Computed values

Co2GeSi (space group P21) was studied in r²SCAN, where its net magnetization equals 0.00 μB per atom.

Within r²SCAN, Cs3ScV2O8 (space group P-3m1) is found to have a net magnetization of 0.00 μB per atom.